DFT results

At the DFT (PBEsol) level, NbO8TaY2 in C2 (+2% (001) biaxial strain, out-of-plane dimension fixed) (remark: doubtful) shows a CBM effective mass of 3.36 m0.
At the WC level, Hf2LaNaO6 in I-42m (remark: doubtful) shows a CBM effective mass of 1.21 m0.
At the DFT (PBEsol) level, Cd2MgTe3 in P3m1 shows a CBM effective mass of 0.09 m0.
At the DFT-LDA level, a free-standing 2D crystal of InS (in-plane uniaxial ε = +1.5%, ⊥ shortest lattice translation, other dimensions kept constant) shows a CBM effective mass of 0.22 m0.
At the PBE+D3(BJ) level, Bi2CaO6Sn in R-3 (-1.5% (0001) biaxial strain) shows a CBM effective mass of 0.51 m0.
According to DFT (PBE), CsI3Pb in Pm-3m (at the lattice parameters of CsPbBr3) has a CBM effective mass of 0.11 m0.
At the DFT-LDA level, Al2MgO6Sn in R32 (under 4 GPa pressure) shows a CBM effective mass of 0.34 m0.
According to DFT (PBE), AsLiSe2 in R-3m has a CBM effective mass of 0.16 m0.
According to DFT (PBEsol), CdMgP4Sn2 in I-4 (+2% (001) biaxial strain) has a CBM effective mass of 0.08 m0.
According to DFT (PBEsol), Al2AsSb in P3m1 (remark: doubtful: the gap is so narrow that the bands may be inverted) has a CBM effective mass of 0.10 m0.
At the DFT (PBEsol) level, Hf3O8Zr in P-4m2 shows a CBM effective mass of 0.96 m0.
According to DFT (PBE), GaInO3 in Cm (+2.4% (001) biaxial strain) has a CBM effective mass of 0.18 m0.
According to DFT (PBE), GeO6PbTi2 in P4/mmm (remark: doubtful) has a CBM effective mass of 0.63 m0.
According to DFT (PBEsol), N8Si3Sn3 in Pm has a CBM effective mass of 0.29 m0.
According to r2SCAN meta-GGA, O9Pb3Ti2Zr in Pmm2 (+2% (100) biaxial strain) (remark: doubtful) has a CBM effective mass of 1.33 m0.
According to DFT (PBEsol), CaHfO2 in R3m has a CBM effective mass of 0.78 m0.
According to optB88-vdW, a sheet of SnSSe (+1.2% uniaxial strain along a shortest lattice vector) has a CBM effective mass of 0.36 m0.
According to DFT (PBE), InNbO4 in P-4m2 has a CBM effective mass of 0.71 m0.
According to DFT (PBEsol), Ge3N8Sn3 in R-3m (-1% (11-20) biaxial strain) has a CBM effective mass of 0.16 m0.
At the DFT-LDA level, Al4As3Sb in Cm (+4.5% (010) biaxial strain, out-of-plane dimension fixed) shows a CBM effective mass of 0.08 m0.
At the DFT (PBEsol) level, HfZr3O8 in P-42m (-2% biaxial strain in the (110) plane) (remark: doubtful) shows a CBM effective mass of 0.84 m0.
According to r2SCAN meta-GGA, AlO3Sc in C2/c has a CBM effective mass of 2.60 m0.
At the r2SCAN meta-GGA level, AsO3Tl3 in R3m shows a CBM effective mass of 0.60 m0.
At the GFN1-xTB (tight binding) level, a sheet of Mo2SeS3 (+0.8% biaxial strain in its plane) shows a CBM effective mass of 0.54 m0.